Computed values

| formula | symmetry | case | method | remark | d_min(Sr–Te), q = +1 [Å] | Sr off-site displacement, q = +1 [Å] | d_min(Sr–Te), q = 0 [Å] | Sr off-site displacement, q = 0 [Å] | d_min(Sr–Te), q = -1 [Å] | Sr off-site displacement, q = -1 [Å] |
|---|---|---|---|---|---|---|---|---|---|---|
| 2H-MoTe2 | P63/mmc | Sr on Mo's site | hybrid DFT (HSE06) | this charge state isn't settled | 2.99 | 0.05 | 2.99 | 0.03 | 3.01 | 0.04 |